Computed values

formula; symmetry; system; functional; remark; result
monoclinic HfO2; -; C-for-O substitution paired with a F interstitial; HSE06 hybrid DFT; "the host may rearrange around C_O–F_i(-1); C_O–F_i can rearrange into a lower defect"; μ_spin(q = -1) 0 μ_B
ordered Hf0.5Zr0.5O2; Pc; Si-for-Hf substitution, compositionally ordered alloy; HSE06 hybrid DFT; -; "μ_spin(q = +1) 1 μ_B; μ_spin(q = 0) 0 μ_B; μ_spin(q = -1) 1 μ_B"
monoclinic ZrO2; P21/c; La on Zr's site next to interstitial H; HSE06 hybrid DFT; the host may rearrange around La_Zr–H_i(+2); μ_spin(q = +2) 2 μ_B
wurtzite GaN; P63mc; As-for-N substitution paired with a native Ga interstitial; HSE06 hybrid DFT; -; "μ_spin(q = +3) 0 μ_B; μ_spin(q = +1) 0 μ_B"